DFT results

Au6MnZn8 in R-3, rhombohedral was studied in r²SCAN, where its field gradient Vzz (Au) equals -7.77 ×10²¹ V/m² and its field gradient's asymmetry (Au) equals 0.38.